First-principles data

According to DFT-r2SCAN, MnFeCo6 (space group Amm2) has a shear modulus of 107 GPa and a Young's modulus of 270 GPa.
At the DFT-r2SCAN level, the brownmillerite Sr2ScGaO5(110) surface shows a surface energy of 1.4 J/m².